DFT results

zinc blende InP, In on the P site (In_{P}), charge -1, spin 1/2, about Cs symmetry, nucleus: In with 3 P at 2.54 to 2.56 Å and 1 In at 2.79 Å, 2.79 Å from the atom with the most spin by HSE06 hybrid DFT (remark: the isotropic part lacks core polarization) -> principal ¹¹⁵In hyperfine value (smallest in size) 885 MHz, principal ¹¹⁵In hyperfine value (middle in size) 888 MHz, principal ¹¹⁵In hyperfine value (largest in size) 1218 MHz
InGaZnO$_{4}$ (P2/m), Tc substituting for Ga, Ga and Zn ordered in rows, charge 0, spin 2, about Cs symmetry, nucleus: In with 6 O at 2.14 to 2.22 Å, 3.64 Å from the atom with the most spin, mean of 2 alike by HSE06 hybrid DFT (remark: the isotropic part lacks core polarization) -> principal ¹¹⁵In hyperfine value (smallest in size) 18.9 MHz, principal ¹¹⁵In hyperfine value (middle in size) 18.9 MHz, principal ¹¹⁵In hyperfine value (largest in size) 21.9 MHz
bixbyite In2O3 (Ia-3), Ga–N complex (Ga_{In}–N_{O}), charge +2, spin 1/2, on the In site with 6 O at a mean 2.19 Å, about C1 symmetry, nucleus: In with 5 O at 2.16 to 2.18 Å and 1 N at 2.54 Å, 2.54 Å from the atom with the most spin by HSE06 hybrid DFT (remark: the isotropic part lacks core polarization) -> principal ¹¹⁵In hyperfine value (smallest in size) -57.3 MHz, principal ¹¹⁵In hyperfine value (middle in size) -59.2 MHz, principal ¹¹⁵In hyperfine value (largest in size) -62.8 MHz